DFT results

reactant complex of the gas-phase oxidative addition Ru(dmbd)(CO)2 + HF → RuH(dmbd)F(CO)2, singlet; dmbd: 2,3-dimethylbutadiene by ωB97X-D3(BJ) => F-H bond length (bond that breaks during the reaction) 0.95 Å, F–H Mayer BO (bond cleaved in the reaction) 0.88, distance between the Ru and F atoms that become bonded in the reaction 2.51 Å, MBO of the Ru–F bond that forms in the reaction 0.15, distance between the Ru and H atoms that become bonded in the reaction 2.36 Å, MBO of the Ru–H bond that forms in the reaction 0.04